compound; symmetry; system; method; result; expt.
WAsBr; P-6m2; at 1 GPa; rev-vdW-DF2; "lattice constant a 3.137 Å; lattice constant c 13.71 Å; density 9.620 g/cm³; mean distance to the nearest neighbour 2.635 Å; shortest distance from W to its first shell of neighbours 2.606 Å; longest distance from W to its first shell of neighbours 2.664 Å"; -
PbSi₃Ge₄; #38; -; DFT-PBE; "lattice constant a 4.085 Å; lattice constant b 8.221 Å; lattice constant c 11.66 Å; density 4.934 g/cm³; mean distance to the nearest neighbour 2.467 Å"; -
NbMo₂; #139; -; DFT-PBE; "lattice constant a 3.199 Å; lattice constant c 9.634 Å; density 9.593 g/cm³; mean distance to the nearest neighbour 2.755 Å"; -
Mg₃ScGaO₆; #160; -; DFT-PBEsol; "lattice constant a 3.290 Å; lattice constant c 40.49 Å; density 3.722 g/cm³; mean distance to the nearest neighbour 1.967 Å; shortest distance from Ga to its first shell of neighbours 1.900 Å; longest distance from Ga to its first shell of neighbours 1.956 Å"; -
Hf₂NbO₆; #164; -; DFT (r2SCAN); "lattice constant a 3.537 Å; lattice constant c 8.742 Å; density 9.574 g/cm³; mean distance to the nearest neighbour 2.168 Å; shortest distance from O to its first shell of neighbours 2.163 Å; longest distance from O to its first shell of neighbours 2.509 Å"; -
Ag₂CuSn; #156; pressure: 20 GPa; DFT (r2SCAN); "lattice constant a 2.896 Å; lattice constant c 8.554 Å; density 10.64 g/cm³; mean distance to the nearest neighbour 2.637 Å; shortest distance from Sn to its first shell of neighbours 2.637 Å; longest distance from Sn to its first shell of neighbours 2.896 Å"; -
WMoGe₂Si₂; #8; -1.2% isotropic strain within the (010) plane; DFT (r2SCAN); "lattice constant a 8.539 Å; lattice constant b 3.286 Å; lattice constant c 6.452 Å; density 9.534 g/cm³; mean distance to the nearest neighbour 2.600 Å; shortest distance from Si to its first shell of neighbours 2.585 Å"; -
GdPdSi₃; #10; -; PBE+U; "lattice constant a 4.133 Å; lattice constant b 4.056 Å; lattice constant c 11.09 Å; β of the conventional cell 100.7 °"; -
Ag₃CuNi₂Sn₂; #6; -; DFT-PBEsol; "lattice constant a 6.664 Å; lattice constant b 4.257 Å; lattice constant c 8.745 Å; density 9.934 g/cm³; mean distance to the nearest neighbour 2.626 Å; β of the conventional cell 90.79 °"; -
Ga2AlP3; P3m1; -; DFT-PBEsol; "lattice constant a 3.853 Å; lattice constant c 9.435 Å; density 3.551 g/cm³; mean distance to the nearest neighbour 2.357 Å; shortest distance from Al to its first shell of neighbours 2.360 Å; longest distance from Al to its first shell of neighbours 2.367 Å"; -
cubic strontium titanate; #221; +0.5% [111] uniaxial strain; DFT (LDA); "lattice constant a 3.857 Å; density 5.309 g/cm³; mean distance to the nearest neighbour 2.087 Å; shortest distance from Ti to its first shell of neighbours 1.929 Å; longest distance from Ti to its first shell of neighbours 1.929 Å; mean transverse strain -0.126 %"; "unstrained SrTiO3 (Pm-3m): density = 5.122 g/cm³ (293 K); unstrained SrTiO3 (cubic perovskite, Pm-3m): a = 3.91 Å"
Ta2Nb5VN8; P3m1; at 12 GPa; DFT (r2SCAN); "lattice constant a 3.083 Å; lattice constant c 23.66 Å; density 8.435 g/cm³; mean distance to the nearest neighbour 1.930 Å; shortest distance from V to its first shell of neighbours 1.824 Å; longest distance from V to its first shell of neighbours 1.889 Å"; -